Computed values

We ran TASK on r²SCAN geometries on ZnO (P63mc) with Ta on 2.08% of the Zn sites (8.8×10²⁰ cm⁻³) (periodic array of neutral dopants, at the undoped r2SCAN lattice, site symmetry 3m, no spin-orbit coupling) (remark: not checked against measurements) and found that its mean energy of the lowest Ta d level in the conduction band (above the valence band edge) is 4.42 eV, its bottom of the lowest Ta d level in the conduction band (above the valence band edge) is 4.13 eV, its top of the lowest Ta d level in the conduction band (above the valence band edge) is 4.98 eV, its filling of the lowest Ta d level in the conduction band is 0.0 % and its share on Ta of the lowest Ta d level in the conduction band is 50 %.
When In₂O₃ (cubic, Ia-3) with a substitutional Ta content of 9.5×10²⁰/cm³ (3.12% of In lattice sites) (periodic array of neutral dopants, site beside 6 O, at the undoped r2SCAN lattice, site symmetry 2, no spin-orbit coupling) is calculated with r2SCAN (remark: not checked against measurements; another form is close in energy, and other methods may prefer it), the mean energy of the lowest Ta d level in the conduction band (above the valence band edge) is 4.24 eV, the bottom of the lowest Ta d level in the conduction band (above the valence band edge) is 3.99 eV, the top of the lowest Ta d level in the conduction band (above the valence band edge) is 4.37 eV, the filling of the lowest Ta d level in the conduction band is 0.0 % and the share on Ta of the lowest Ta d level in the conduction band is 53 %.
When crystalline InGaZnO₄ (R3m) containing 7.7×10²⁰ cm⁻³ of substitutional Ta on 6.25% of the Ga positions (crystal with Ga and Zn in separate layers, periodic array of neutral dopants, at the undoped r2SCAN lattice, no spin-orbit coupling) is calculated with TASK on r²SCAN geometries (remark: not checked against measurements), the mean energy of the lowest Ta d level in the conduction band (above the valence band edge) is 4.23 eV, the bottom of the lowest Ta d level in the conduction band (above the valence band edge) is 4.14 eV, the top of the lowest Ta d level in the conduction band (above the valence band edge) is 4.28 eV, the filling of the lowest Ta d level in the conduction band is 0.0 % and the share on Ta of the lowest Ta d level in the conduction band is 58 %.
We ran HSE06 on r²SCAN geometries on SnO2 (P42/mnm) with Ta on 4.17% of the Sn sites (1.1×10²¹ cm⁻³) (periodic array of neutral dopants, at the undoped r2SCAN lattice, no spin-orbit coupling) (remark: not checked against measurements) and found that its mean energy of the lowest Ta d level in the conduction band (above the valence band edge) is 4.58 eV, its bottom of the lowest Ta d level in the conduction band (above the valence band edge) is 4.55 eV, its top of the lowest Ta d level in the conduction band (above the valence band edge) is 4.60 eV, its filling of the lowest Ta d level in the conduction band is 0.0 % and its share on Ta of the lowest Ta d level in the conduction band is 60 %.
When SnO₂:Ta (P42/mnm, 3.12% of Sn sites, [Ta] = 8.6×10²⁰ cm⁻³) (periodic array of neutral dopants, at the undoped r2SCAN lattice, no spin-orbit coupling) is calculated with r2SCAN (remark: not checked against measurements), the mean energy of the lowest Ta d level in the conduction band (above the valence band edge) is 3.33 eV, the bottom of the lowest Ta d level in the conduction band (above the valence band edge) is 3.24 eV, the top of the lowest Ta d level in the conduction band (above the valence band edge) is 3.38 eV, the filling of the lowest Ta d level in the conduction band is 0.0 % and the share on Ta of the lowest Ta d level in the conduction band is 60 %.